Computed values

Calculations on Pd3CoFe2 (P2/m, No. 10) with PBEsol+DMFT yield a calculated band gap of 0.0 eV.

With PBEsol, we obtain for Ag2MgSiSe4 (I-42m, No. 121) (remark: doubtful) a hole mass (harmonic mean over directions) of 0.274 m_e.

With PET-OMAD-S (machine-learned potential), we obtain for Sn2SrRb2S4 (C2/m, No. 12) (-1% biaxial strain parallel to (001)) a volume of 29 Å³/atom.

Calculations on Ni2Ti4Si3Ge (Amm2, No. 38) with RPA@r2SCAN yield an energy of formation of -0.6 eV/atom.

Calculations on Fe2WNb3 (P4/mmm, No. 123) (without spin polarization) with LDA yield a density of states within about 0.4 eV of the Fermi level of 1.091 states/eV per atom.

Calculations on Ag4TeF2 (I4/mmm, No. 139) with rev-vdW-DF2 yield a mean electron mass of 0.38 m_e.

With r2SCAN+D3(BJ), we obtain for TaCoTe2 (P21/c) (at 6 GPa) a density of states within about 0.4 eV of the Fermi level of 0.679 states/eV per atom.

With r²SCAN, we obtain for Co5Ta (C2/m, No. 12) a mean distance from the Co site to its 12 nearest neighbours of 2.546 Å.